Compound	Space group	Case	Theory	Electron affinity χ [eV]
orthorhombic perovskite strontium zirconium trioxide(001) slab	Pnma	8.6 Å film	r²SCAN+rVV10	1.98